First-principles data

The N_{Ga} defect in GaN (gallium nitride) (charge +1, spin 1/2, about C3v symmetry, nucleus: Ga with 4 N at 1.87 to 1.96 Å, 3.51 Å from the atom with the most spin, mean of 3 alike) was studied in HSE06 (remark: the isotropic part lacks core polarization), where its smallest-magnitude principal value of the ⁶⁹Ga hyperfine tensor equals -27.1 MHz, its gallium-69 hyperfine parameter along the principal axis of second-strongest coupling equals -27.6 MHz and its largest-magnitude principal value of the ⁶⁹Ga hyperfine tensor equals -29.7 MHz.